Computed values

Compound & Symmetry & System & Method & Remark & Average electron effective mass [m_0] \\
\hline
ScGaN2 & R-3m & +1.5% uniaxial strain along [11-20] & DFT (LDA) & doubtful & 0.50 \\
ordered Cd$_{0.5}$Zn$_{0.5}$S & R3m & - & DFT-PBEsol & - & 0.14 \\
K$_{3}$Cl$_{2}$I & P$\bar{6}$m2 & external pressure of 8 GPa & DFT-PBEsol & - & 0.45 \\
Mo2Se3Te & P3m1 & -1.2% biaxial strain in the (0001) plane & PBE+D3(BJ) & - & 0.56 \\